First-principles data

1. SrCaAs2O7 [P-1, no. 2]: r²SCAN Ca NQCC (absolute value) 2.80 MHz, highest ν_NQR(Ca) 0.539 MHz
2. MnSO4 [P-1, no. 2]: HSE06 theoretical bandgap energy 4.40 eV